[r2SCAN meta-GGA] KHoP4O12 in C2/c, No. 15: effective mass of electrons along the crystallographic b axis = 0.50 m0, electron effective mass at 18° from the a axis = 0.52 m0, electron effective mass at 18° from the normal to the ab plane = 0.56 m0
[r2SCAN meta-GGA] Rb2LaGdO4 in P-3m1, No. 164: electron effective mass in the ab plane = 0.85 m0, electron effective mass along the c axis = 0.75 m0
[r2SCAN+rVV10] Tl3Np2PuSe6 in C2/m: electron mass parallel to the a-axis = 3.2 m0, effective mass of electrons along the crystallographic b axis = 4.2 m0
[r2SCAN meta-GGA] KCm2NbO6 in C2/m: effective mass of electrons along the crystallographic b axis = 1.3 m0, electron effective mass me* at 19° to [101] = 18 m0, electron effective mass me* at 2° to [10−1] = 31 m0